{"compound": "Al3P2As", "space_group": "P3m1", "system": "+0.75% biaxial strain in the (10-10) plane", "method": "DFT-r2SCAN", "calculated minimum vertical band gap [eV]": 2.844}